DFT results

Task: estimate the DFT (PBEsol) result for a neutral Ge vacancy in Ca2Cu3Ge [P63/mmc] (36-atom cell, from the pure elements).
Answer: formation energy E_f 2.59 eV

Task: estimate the PET-OMat-S (machine-learned potential) result for a neutral gallium monovacancy (V_Ga) in Al2AsGa2P3 [No. 5] (32-atom simulation cell, with respect to the elemental phases).
Answer: formation energy E_f 4.15 eV

Q: What does HSE06 hybrid DFT give for a neutral hafnium monovacancy (V_Hf) (next to 2 S and 4 Se) in a sheet of Hf2SSe5Ta (27-atom simulation cell, with respect to the elemental phases) (remark: doubtful: it includes the strain energy of another functional's geometry)?
A: The formation energy E_f is 5.60 eV.

Task: estimate the DFT (PBEsol) result for a neutral silver monovacancy (V_Ag) in AgCs2F5 [No. 123] (32-atom simulation cell, with respect to the elemental phases) (remark: doubtful: the cell isn't fully relaxed).
Answer: formation energy E_f 4.36 eV

Task: estimate the HSE06 hybrid DFT result for a neutral zirconium-on-palladium antisite defect (Zr_Pd) in Pd2Zr [No. 139] (zirconium-rich, 27 atoms/cell) (remark: doubtful: it includes the strain energy of another functional's geometry).
Answer: formation energy E_f 0.39 eV

Q: What does HSE06 hybrid DFT give for a neutral iridium monovacancy (V_Ir) in Al2CuIr [No. 67] (32-atom simulation cell, with respect to the elemental phases) (remark: doubtful: it includes the strain energy of another functional's geometry)?
A: The formation energy E_f is 4.14 eV.

Task: estimate the r2SCAN meta-GGA result for a neutral yttrium-on-scandium antisite defect (Y_Sc) in CuScY [No. 107] (27-atom simulation cell, with respect to the elemental phases).
Answer: formation energy E_f 0.11 eV

Task: estimate the PET-OMat-S (machine-learned potential) result for a neutral S-on-Se antisite (site 1 of 5) in In4Ga4S3Se5 [P3m1] (48-atom cell, from the pure elements) (remark: doubtful: it includes the strain energy of another functional's geometry).
Answer: formation energy E_f -0.21 eV

Q: What does optPBE-vdW give for a neutral silver-on-rubidium antisite defect (Ag_Rb) in AgKPRb [No. 38] (32-atom simulation cell, with respect to the elemental phases) (remark: doubtful: it includes the strain energy of another functional's geometry)?
A: The formation energy E_f is 1.25 eV.

Task: estimate the HSE06 hybrid DFT result for a neutral tungsten monovacancy (V_W) (next to 5 Mo and 3 W) in Mo3W4 [No. 160] (molybdenum-rich, 28 atoms/cell) (remark: doubtful: it includes the strain energy of another functional's geometry).
Answer: formation energy E_f 3.99 eV

Q: What does MACE-MPA-0 (machine-learned potential) give for a neutral lithium-on-barium antisite defect (Li_Ba) (site 1 of 2) in Ba3LiNb2O9 [No. 164] (45-atom simulation cell, with respect to the elemental phases)?
A: The formation energy E_f is 4.94 eV.

Q: What does BEEF-vdW give for a neutral Ni vacancy in Mn4Co5Ni [P4/mmm] (40-atom cell, from the pure elements) (remark: doubtful: it includes the strain energy of another functional's geometry)?
A: The formation energy E_f is 1.41 eV.

Task: estimate the MS0 result for a neutral gold-on-magnesium antisite defect (Au_Mg) in AuBaMg [No. 187] (24-atom simulation cell, with respect to the elemental phases) (remark: doubtful: it includes the strain energy of another functional's geometry).
Answer: formation energy E_f -0.84 eV

Q: What does r2SCAN meta-GGA give for a neutral aluminum-on-strontium antisite defect (Al_Sr) (16-fold site) in Al2Pd7Sr3 [No. 12] (36-atom simulation cell, with respect to the elemental phases)?
A: The formation energy E_f is 1.24 eV.

Q: What does PET-MAD-S 1.6 (machine-learned potential) give for a neutral germanium-on-molybdenum antisite defect (Ge_Mo) in GeMo3Nb3Sn [No. 146] (32-atom simulation cell, with respect to the elemental phases)?
A: The formation energy E_f is 1.34 eV.

Q: What does LAK give for a neutral nickel monovacancy (V_Ni) in CoNiPtSi6 [No. 156] (36-atom simulation cell, with respect to the elemental phases) (remark: doubtful: it includes the strain energy of another functional's geometry)?
A: The formation energy E_f is 2.79 eV.

Task: estimate the DFT (PBEsol) result for a neutral O interstitial in SrMnAsO6 [P312] (27-atom cell, from the pure elements) (remark: doubtful: the cell isn't fully relaxed).
Answer: formation energy E_f 1.10 eV

Task: estimate the optB88-vdW result for a neutral S vacancy (site 1 of 4) in Ti3S4Se2 [P3m1] (36-atom cell, from the pure elements) (remark: doubtful: it includes the strain energy of another functional's geometry).
Answer: formation energy E_f 3.25 eV

Task: estimate the DFT (PBEsol) result for a neutral vanadium-on-molybdenum antisite defect (site 2 of 3) in Mo7V [No. 166] (vanadium-rich, 32 atoms/cell).
Answer: formation energy E_f -0.42 eV

Q: What does DFT (PBEsol) give for a neutral niobium monovacancy (V_Nb) in FeNb2 [No. 139] (niobium-rich, 27 atoms/cell)?
A: The formation energy E_f is 2.00 eV.

Q: What does SOGGA give for a neutral silver-on-aluminum antisite defect (Ag_Al) in AgAl2AuO4 [No. 187] (32-atom simulation cell, with respect to the elemental phases)?
A: The formation energy E_f is 8.56 eV.

Q: What does r2SCAN+SOC give for a neutral Ir vacancy (site 1 of 3) in Ca2Ir5B4 [Fmmm] (44-atom cell, from the pure elements)?
A: The formation energy E_f is 3.04 eV.

Task: estimate the r2SCAN meta-GGA result for a neutral boron-on-nitrogen antisite defect (B_N) in B2NRh2Sr [No. 139] (30-atom simulation cell, with respect to the elemental phases).
Answer: formation energy E_f 3.22 eV

Task: estimate the HSE06 hybrid DFT result for a neutral aluminum monovacancy (V_Al) in AlGa2InO6 [No. 148] (40-atom simulation cell, with respect to the elemental phases) (remark: doubtful: it includes the strain energy of another functional's geometry).
Answer: formation energy E_f 14.45 eV

Task: estimate the r2SCAN-L result for a neutral scandium monovacancy (V_Sc) (site 2 of 3) in AuPd4Sc5 [No. 123] (40-atom simulation cell, with respect to the elemental phases) (remark: doubtful: it includes the strain energy of another functional's geometry).
Answer: formation energy E_f 2.13 eV

Task: estimate the r2SCAN+SOC result for a neutral germanium monovacancy (V_Ge) in GePdS [No. 29] (24-atom simulation cell, with respect to the elemental phases) (remark: doubtful: it includes the strain energy of another functional's geometry).
Answer: formation energy E_f 3.06 eV

Q: What does HSE06 hybrid DFT give for the neutral nitrogen interstitial (N_i) in Al4TaTi [No. 119] (24-atom simulation cell, with respect to the elemental phases) (remark: doubtful: it includes the strain energy of another functional's geometry)?
A: The formation energy E_f is -0.49 eV.

Task: estimate the r2SCAN meta-GGA result for a neutral selenium-on-iridium antisite defect (Se_Ir) in Ir3La8SeTe4 [No. 166] (32-atom simulation cell, with respect to the elemental phases).
Answer: formation energy E_f -3.16 eV

Task: estimate the r2SCAN meta-GGA result for a neutral Y-on-Zn antisite in YInZnS3 [Cmcm] (36-atom cell, from the pure elements) (remark: doubtful: the cell's symmetry or starting geometry may have kept it from a lower structure).
Answer: formation energy E_f -1.36 eV

Q: What does PBEsol+D3 give for the neutral oxygen interstitial (O_i) in GaIn2Sb3 [No. 4] (24-atom simulation cell, with respect to the elemental phases) (remark: doubtful: it includes the strain energy of another functional's geometry)?
A: The formation energy E_f is -1.28 eV.

Q: What does AM05 give for a neutral Hg vacancy (site 1 of 2) in MgCd2Hg2Te5 [Cm] (30-atom cell, from the pure elements) (remark: doubtful: it includes the strain energy of another functional's geometry)?
A: The formation energy E_f is 2.05 eV.

Q: What does r2SCAN+SOC give for neutral interstitial germanium (Ge_i) in GePtTe [No. 198] (24-atom simulation cell, with respect to the elemental phases) (remark: doubtful: it includes the strain energy of another functional's geometry)?
A: The formation energy E_f is 3.56 eV.